Simulation summary

compound; symmetry; functional; calculated minimum direct band gap [eV]
CdSb2Br2; #166; rev-vdW-DF2; 0.43